Computed values

1. amorphous Al2O3 surface with an OH density of 7.2 nm⁻², reaction O-H* + Hf(NMe2)4 → O-Hf(NMe2)3* + HNMe2 (Hf(NMe2)4 = tetrakis(dimethylamido)hafnium) at a full inhibitor layer of (dimethylamino)trimethylsilane (bound by SiMe3(NMe2) + H* → SiC3H9* + C2H7N; 2.7 per nm²), less one molecule per cell,, 1.11 nm² cell: optB88-vdW//r²SCAN+rVV10 (remark: not checked against measurements; one patch of a glass that a learned potential made; the slab has a lower form) E_TS relative to the separated reactants -0.93 eV, surface reaction barrier starting from the adsorbed state 0.44 eV, E(adsorbed products) − E(separated reactants) -1.66 eV, reaction energy from the separated reactants to the separated products -1.59 eV